DFT results

When the (111) surface of Cr (space group Im-3m) (11.4 Å film) is calculated with r²SCAN, the D(E) averaged from about 0.2 eV below to about 0.2 eV above EF is 0.947 states/eV per atom.